Simulation summary

Co1 Fe1 Mn1 Ni1 (Pmmm) was studied in MACE-MPA-0 (machine-learned potential) (remark: not the ground state), where its heat of formation equals -0.03 eV/atom.
NbSi4C5 (P3m1) was studied in r2SCAN (remark: without LO-TO splitting), where its maximum zone-center phonon frequency (no LO-TO splitting) equals 883 cm^-1.
Bi1 Ge1 Sb3 Te7 (P3m1) (+2% (0001) biaxial strain) was studied in HSE06@PBE (remark: doubtful: the step to a band edge, which was taken from another method's bands, may not hold here), where its calculated smallest direct gap equals 0.257 eV.
Within PET-OMat-S (machine-learned potential), Co1 F4 Zn1 (Cmmm) (remark: without LO-TO splitting) is found to have a maximum zone-center phonon frequency (no LO-TO splitting) of 484 cm^-1.